First-principles data

* N3 Sc2 Ti1 in P-3m1: DFT-r2SCAN shear modulus 187 GPa, Young's modulus 444 GPa
* Ag3 Cu2 Li4 in P-1: DFT-r2SCAN shear modulus 20 GPa, Young's modulus 54 GPa
* Pa1 Sb2 in P4/nmm: r²SCAN+rVV10 shear modulus 46 GPa, Young's modulus 117 GPa
* Ra3Al3N5 in C2/c: DFT-r2SCAN shear modulus 28 GPa, Young's modulus 76 GPa